amorphous Ga75Zn25 oxide by r²SCAN+rVV10 (remark: a learned potential made the glass) => material density 5.183 g/cm3, modulus of elasticity in tension 104.019 GPa, avg. CN of cations 4.414, mean bond length 1.907 Å, ΔE_form -1.908 eV per atom
amorphous InZnSnGaOx (In:Zn:Sn:Ga = 29:29:25:17) by r2SCAN (remark: a learned potential made the glass) => DC dielectric constant 14.799
amorphous Si-B-Zr-Ca-O-N (cation ratio Si:B:Zr:Ca = 51:25:17:7, N/(N+O) = 0.26) by r²SCAN+rVV10 (remark: a learned potential made the glass) => material density 2.955 g/cm3, modulus of elasticity in tension 84.367 GPa, avg. CN of cations 4.117, mean bond length 1.791 Å, ΔE_form -2.466 eV per atom
amorphous NiB (atomic ratio Ni:B = 75:25) by r2SCAN (remark: a learned potential made the glass) => harmonic lattice specific heat CV at 100 K 0.224 J g⁻¹ K⁻¹, harmonic lattice specific heat CV at 150 K 0.322 J g⁻¹ K⁻¹, harmonic lattice specific heat CV at 200 K 0.384 J g⁻¹ K⁻¹, harmonic lattice specific heat CV at 250 K 0.424 J g⁻¹ K⁻¹, harmonic lattice specific heat CV at 300 K 0.450 J g⁻¹ K⁻¹, harmonic lattice specific heat CV at 400 K 0.482 J g⁻¹ K⁻¹